Simulation summary

Calculations on TiSiO4 (Cmmm) with DFT-PBE (remark: doubtful) yield an average electronic part of the relative permittivity of 5.824 and a directionally averaged long-wavelength refractive index of 2.413.